First-principles data

Compound; Case; Theory; Remark; Piezoelectric constant d33 [pm/V]; Piezoelectric constant d33,f of a clamped film (along c) [pm/V]
Al-substituted polar orthorhombic ZrO2 with Al on 18.8% of cation sites and 4.69% of the O sites vacant to compensate it; stress-free, one quasi-random Zr26Al6O61 cell, single domain, axis 1 the long one and 3 along the polarization as counted from fluorite; hybrid DFT (HSE06); "not checked against measurements; the polar phase is strongly distorted; functionals disagree widely"; -0.8; -1.44